Within r2SCAN on r2SCAN+rVV10 geometries, a surface N atom (bonded to 2 H, and to O of the adsorbate; accepting an H bond from N; 0.6 Å above the adsorbate-free surface's top heavy atom) beside reacted atomic O (turned into H2NO (with NH2 from the slab, on Si)) on β-Si3N4 (0001) facet functionalized with NH2 at 6.0/nm² and NH at 6.0/nm² (areal coverage of 0.67 per square nanometer) (remark: other products may be lower; less sure, as electrons probably drifted into a level that the hole pulls down) is found to have a Bader charge of N with the core hole (hole charge included) of -0.78 e.

C on N's site next to a vacancy of Al in wurtzite AlN (P63mc) (charge -2, atom: N with 3 Al at 1.80 to 1.82 Å, 2.1 Å from the defect) was studied in r²SCAN, where its QTAIM atomic charge of N in the ground state equals -2.27 e and its change in N Bader charge relative to the perfect crystal equals 0.13 e.

Within r2SCAN on r2SCAN+rVV10 geometries, an N atom (in C6H18HfN3; bonded to 2 C and Hf; one of 3 alike) of the adsorbed product of the step O-H* + HfCp(NMe2)3 → O-Hf(NMe2)3* + CpH on α-cristobalite SiO2(101) with 4.9 Q³ silanols/nm² (areal coverage of 0.61 per square nanometer) (remark: the product may have lower forms) is found to have an atoms-in-molecules (AIM) charge on N in the ground state of -1.31 e, a Bader charge of N with the core hole (hole charge included) of -1.20 e, a change in adsorbate Bader electron population from the ground state to the core-hole state (overestimates electron transfer) of 0.11 and a spread of the N 1s initial-state shifts across like atoms (highest minus lowest) of 0.36 eV.